Q: What does r²SCAN-D4//ωB97X-D3(BJ) give for the homogeneous gas reaction RhH(CO)4 + SiHCl → Rh(SiH2Cl)(CO)4 (bond insertion) (remark: the same calculation in ωB97M-V missed its lab check on activation energies)?
A: The 298 K activation enthalpy for the singlet channel measured from the separated-reactant asymptote is -53.5 kJ mol⁻¹.

Q: What does HSE give for Hf(Al)–Hf(Al) in theta-aluminium oxide (charge +1, spin 1/2, on the Al site with 6 O at a mean 1.93 Å and the Al site with 6 O at a mean 1.93 Å, about Cs symmetry, nucleus: Al with 4 O at 1.74 to 1.75 Å, 3.31 Å from the atom with the most spin) (remark: the isotropic part lacks core polarization)?
A: The isotropic hyperfine parameter a for ²⁷Al is 10.8 MHz and the b(²⁷Al) = (A∥ − A_iso)/2 is 0.87 MHz.

Task: estimate the r²SCAN-D4//ωB97X-D3(BJ) result for an intermediate of the gas-phase ligand exchange Ir(hfac)(CO)2 + BH3 → IrH(CO)2 + BH2OC(CF3)(CHC(CF3)(O)) (singlet, with both the old and the new bonds; hfac: hexafluoroacetylacetonate) (remark: not checked against measurements).
Answer: relative enthalpy at 298 K (vs. separated reactants) -61.8 kJ mol⁻¹

Q: What does rev-vdW-DF2 give for the reaction MoP* → Mo* + P* on Mo/N-terminated β-Mo2N(001)?
A: The Mo-P bond length in the transition state (breaking bond) is 2.89 Å, the ν_imag of the transition state (magnitude, slab frozen) is 18 cm-1, the Q_ads^TS (Bader, net) is -0.45 e and the zero-point energy correction to the forward activation energy is -0.02 eV.

Q: What does harmonic transition-state theory on optB88-vdW//rev-vdW-DF2 give for the reaction Al(C2H5)3* → Al(C2H5)2* + C2H5* on Al-terminated γ-TiAl(110) precovered with 2.9 CH3CH(CH3)O per nm² (1.37 nm² cell) (remark: the same calculation in rev-vdW-DF2 missed its lab check on clean surfaces' barriers; the saddle has no imaginary mode on a rigid slab; any barrier to entering the layer is left out; may be too fast, as any rise to the separated fragments isn't counted)?
A: The log10 of the unblocked reaction probability per gas-surface encounter at 300 °C (no blocking by the layer) is 0.0.

Task: estimate the ωB97M-V//ωB97X-D3(BJ) result for the gas-phase dissociative ionization e⁻ + NbCl5(NHMe2) → NbCl5 + HNMe2⁺ + 2 e⁻ (remark: not checked against measurements).
Answer: thermodynamic threshold energy at 0 K 9.42 eV

Task: estimate the HSE result for C(P)–P(In) in zinc-blende indium(III) phosphide in F-43m, cubic (ground-state structure at each charge state q).
Answer: ΔV_rel (q = +1, EF = EV) -42.2 Å³, relaxation volume (charge state +1, electron reservoir at the CBM) -28.0 Å³, formation energy shift per percent of tensile biaxial (001) strain, q = +1, at EF = EV 170 meV/%, strain derivative of the defect formation energy for uniaxial stress along [110] (tensile strain positive), charge state +1, EF at the VBM, minimum over defect orientations 74 meV/% and upper limit over orientations of the formation energy vs. tensile strain slope, uniaxial stress along [110], charge +1, Fermi energy at the valence band edge 94 meV/%

Task: estimate the r²SCAN result for Nb(Hf)–H(i) in monoclinic hafnium dioxide in P21/c, monoclinic (net magnetization 0 μB (q = 0), 1 μB (q = -1)).
Answer: generalised configuration coordinate offset ΔQ between the 0 and -1 charge states 1.69 amu^½ Å and maximum displacement of any atom between the q = 0 and q = -1 geometries 0.16 Å